With r2SCAN and PBEsol+U, we obtain for Nd4MnOSe6 (P63mc) an electronic dielectric constant of 9.13, a vibrational part of the static dielectric constant of 14.4, a refractive index of 3.02, a birefringence magnitude of 0.048, a reflectivity below the band gap of 0.253 and an electronic contribution to the polarizability of 49.5 Å³ per formula unit.